First-principles data

| Formula | Space group | Case | Functional | Remark | Result |
|---|---|---|---|---|---|
| amorphous InGaZnO4 (a-InGaZnO4) | - | Ga atom (bonded to 4 O; 3.90 Å from the defect) at an O vacancy (charge 0; the missing O was bonded to 1 In and 2 Zn; nearest metals Zn at 1.9 Å, In at 1.9 Å, Zn at 2.3 Å, Ga at 2.8 Å and Ga at 3.0 Å) | DFT (r2SCAN) | such values missed their lab check; a learned potential made the glass | quadrupole coupling C_Q of ⁷¹Ga 11.3 MHz; field-gradient asymmetry η 0.36 |
| hydroxylated α-Al2O3(0001), with 15.3 bridging OH per nm² | - | C atom (bonded to 3 H and Zn; one of 2 alike) of intact adsorbed ZnMe2, coverage 0.73 per nm² | r2SCAN ΔSCF on r2SCAN+rVV10 geometries | its lab check passed, but had no case like this | core-level C 1s binding energy (from the vacuum level of the adsorbate-free surface, calibrated to one measured line) 287.94 eV |
| Mo2C | Pbcn | W migration by the vacancy mechanism, on Mo's site, paired with a vacancy of Mo, axes a < c < b | optB86b-vdW on r2SCAN geometries | the same calculation in r2SCAN missed its lab check | activation energy of diffusion at a fixed vacancy concentration 2.66 eV |
| the gas-phase dissociative electron attachment e⁻ + CrO2H(OiPr) → CrO2H + OiPr⁻ | - | - | PBE0-D3(BJ)//ωB97X-D3(BJ) | not checked against measurements; the double hybrid and the other functionals disagree | thermochemical threshold energy at 0 K 1.90 eV |
| zinc oxide | P6_3mc, no. 186 | N solute atom at an O lattice site near the I2 SF on (0001), q = -1 | DFT (r2SCAN) | - | Bader charge of N (on the site nearest the fault plane) -1.51 e; distance from N to its nearest atom (on the site nearest the fault plane) 1.907 Å; Bader charge of N (far from the fault) -1.53 e; distance from N to its nearest atom (far from the fault) 1.907 Å |
| CaTiO3 in the perovskite structure with 1 vacant Ti site and 2 vacant O sites for every 8 formula units | - | most favorable arrangement found, cell and ions relaxed, space group P1, referred to pseudo-cubic axes a ≤ b ≤ c | r2SCAN+rVV10 | not checked against measurements; the cell is polar, so this may be a frozen ferroelectric's response; includes local shifts around the defects | ionic polarization from formal charges 12.4 μC/cm² |
| α-cristobalite SiO2(101) with 4.9 single silanols per nm² | - | O atom (in C4H13N2OZr; bonded to H and Zr; accepting an H bond from O) of the adsorbed product of the step O-Zr(NMe2)3* + H2O → O-Zr(NMe2)2(OH)* + HNMe2 (earlier: Zr(NMe2)4 binds at O-H and loses NMe2 as HNMe2), coverage 0.61 per nm² | r2SCAN+rVV10 | the product may have lower forms | bond length O-H 0.96 Å; bond length O-Zr 2.07 Å; hydrogen-bond length from H to its acceptor (accepted from O) 1.83 Å; height above the adsorbate-free surface's top heavy atom 1.5 Å |
| N at the Σ3 (111)[1-10] symmetric tilt grain boundary (coherent twin) in fcc Cu | - | 1.51 solute atoms per nm² | RPBE | the same calculation in r2SCAN missed its lab check | segregation energy from its most stable site in bulk Cu (negative if bound) (most stable site) -0.08 eV |